At the r2SCAN+rVV10 level, La₅NiTe₂ [Pbam] shows a saturation magnetisation μ_0M_s of 0.085 T and a spin polarization ratio at the Fermi level of 23 %.

At the DFT (r2SCAN) level, CuMg₆ZnO₈ [P4/mmm] shows a saturation magnetisation μ_0M_s of 0.078 T and a spin polarization ratio at the Fermi level of -97 %.

At the DFT (r2SCAN) level, WPd6Ga [P4/mmm] shows a saturation magnetisation μ_0M_s of 0.067 T and a spin polarization ratio at the Fermi level of 36 %.

At the DFT (r2SCAN) level, CrCo₂Ni₅ [Pbam] shows a saturation magnetisation μ_0M_s of 0.47 T and a spin polarization ratio at the Fermi level of -64 %.